First-principles data

When AlCo₃Sc₂ (R-3m) is calculated with r2SCAN, the density of states N(E) averaged over approximately EF ± 0.2 eV is 1.092 states/eV per atom.
We ran r2SCAN on GaY₂Ge (Amm2) and found that its V/N is 23.2 Å^3/atom.
We ran r2SCAN+rVV10 on Sc2MnAgC (P4/mmm) (+1.5% uniaxial strain along [001]) and found that its net magnetization is 0.00 Bohr magnetons per atom.
When Sr2AsCl (R-3m) (+1% biaxial strain in the (0001) plane) is calculated with r2SCAN, the strain energy is 1.330 meV/atom and the mean in-plane stress (negative in compression) is 0.673 GPa.
When Ta2ZnAl (I4/mmm) (on the lattice of Ta2AuAl) is calculated with PBEsol, the density of states N(E) averaged over approximately EF ± 0.2 eV is 0.462 states/eV per atom, the free-carrier plasma energy averaged over all directions is 5.636 eV, the Drude plasma frequency for light polarized in the basal plane is 6.229 eV, the ⟨ρλ⟩ (orientational average) is 10.92 10⁻¹⁶ Ω m² and the resistivity–mean free path product in the basal plane is 9.393 10⁻¹⁶ Ω m².
We ran r2SCAN on VCoSi (F-43m) and found that its ΔEf is -0.55 eV/atom.
Experimentally, unstrained Ga2O3 (β, C2/m) has a smallest direct gap of 4.9 eV (ARPES). When gallium sesquioxide (R3m) (-1% biaxial strain parallel to (0001)) is calculated with B1WC, the computed minimum vertical band gap is 3.593 eV.
When InGa5Sb6 (Pmm2) is calculated with PBEsol, the bulk elastic modulus is 49 GPa.